[r2SCAN] Ru2Al3 [I4/mmm], dissolved Ag, rich limits set by the pure elements or spontaneous vacancies, ignoring other compounds (remark: this method missed its lab check; this route is in doubt): equilibrium activation energy of diffusion by Ru vacancies, from its most stable site (Ru-rich) = 5.81 eV, equilibrium activation energy of diffusion by Al vacancies, from its most stable site (Ru-rich) = 2.90 eV, equilibrium activation energy of diffusion by Ru vacancies, from its most stable site (Al-rich) = 3.85 eV, equilibrium activation energy of diffusion by Al vacancies, from its most stable site (Al-rich) = 7.32 eV